r2SCAN with HSE06 band edges predicts that TaB2 on GaAs(001) (remark: this method failed a lab check: a barrier's change between two contacts on one III–V crystal; this method failed a lab check: a barrier's change between two nitrides or other such compounds on Si or Ge) has an n-SBH of 0.56 eV and a p-SBH of 0.67 eV.
r2SCAN+rVV10 with HSE06 band edges gives V(110) on Al2O3(100) (β-gallia structure) an n-SBH of 2.01 eV.
r2SCAN with HSE06 band edges gives the interface between PdZn and 6H-SiC(0001) (remark: this method failed its lab check) an n-SBH of 1.42 eV and a p-SBH of 1.49 eV.
r2SCAN+rVV10 with HSE06 band edges predicts that Fd-3m PrPt2(110) on I-42d CuAlSe2(110) (remark: this method failed a lab check: a barrier's change between two metals on one substrate; 4f levels left out) has an n-SBH of 1.16 eV and a p-SBH of 1.15 eV.
r2SCAN+rVV10 with HSE06 band edges predicts that the LiTl(111)/Li3P(0001) interface (remark: this method failed a lab check: a barrier's change between two metals on one substrate) has an n-SBH of 0.20 eV and a p-SBH of 1.08 eV.
r2SCAN+rVV10 with HSE06 band edges predicts that Rh(001) on CaF2(110) (fluorite structure) has an n-SBH of 4.48 eV.
r2SCAN with HSE06 band edges predicts that the interface between ZrCu5 and c-BN(001) (remark: this method failed its lab check) has an n-SBH of 3.48 eV and a p-SBH of 2.30 eV.
r2SCAN+rVV10 with HSE06 band edges gives the TiSi2(021) (Cmcm)/cubic CdSe(110) interface (remark: this method failed a lab check: a barrier's change between two metals on one substrate) an n-SBH of -0.27 eV and a p-SBH of 1.66 eV.